{"compound": "ordered Mg₀.₂Zn₀.₈O", "space_group": "R3m", "system": "+1.5% (0001) biaxial strain", "method": "PBE", "lattice parameter along the a axis [Å]": 3.321, "lattice parameter c [Å]": 39.52, "mass density [g/cm³]": 4.829, "mean NN distance [Å]": 2.007, "shortest bond length from Mg to its first coordination sphere [Å]": 1.997, "longest Mg–X distance (X = first-shell neighbor) [Å]": 2.005}
{"compound": "WNbSe₂Te₂", "space_group": "P3m1", "method": "r2SCAN+rVV10", "remark": "doubtful: it includes the strain energy of another functional's geometry", "formation energy from the elements [eV/atom]": -0.49}
{"compound": "lead mercury sulfide PbHgS₂", "space_group": "P3m1", "method": "rev-vdW-DF2", "calculated band-gap energy [eV]": 0.00}
{"compound": "ordered MoSe₀.₅Te₁.₅", "system": "atomically thin sheet", "method": "PBE+D3(BJ)", "remark": "doubtful", "vacuum work function [eV]": 4.41}
{"compound": "ZrSe3", "space_group": "P21/m", "method": "HSE06", "calculated band-gap energy [eV]": 1.06, "measured": "optical gap = 1.2 eV (ZrSe3 type, optical absorption)"}
{"compound": "IrCu4Al7", "space_group": "Pmmm", "method": "MACE-MPA-0 (machine-learned potential)", "formation energy from the elements [eV/atom]": -0.20}
{"compound": "indium copper oxide InCu₇O₄", "space_group": "P2/m", "method": "PBEsol", "mean atomic volume [Å3/atom]": 13.8}
{"compound": "Na₂TeO", "space_group": "P31m", "method": "PBE", "mean atomic volume [Å3/atom]": 24.1}
{"compound": "barium tin sulfide BaSnS₃", "space_group": "P6₃/mmc", "method": "PBE", "formation energy from the elements [eV/atom]": -1.03}
{"compound": "ordered Sn₀.₁₂₅Si₀.₈₇₅", "space_group": "P-43m", "system": "[110] axis strained uniaxially by +1.5%", "method": "PBEsol", "remark": "without LO-TO splitting", "highest Γ-point phonon frequency [cm⁻¹]": 471}
{"compound": "AgTlCrO3", "space_group": "Pnma", "method": "PBE+U", "formation energy from the elements [eV/atom]": -1.29}
{"compound": "GeSe", "system": "atomically thin sheet", "method": "HSEsol", "calculated minimum direct band gap [eV]": 1.243}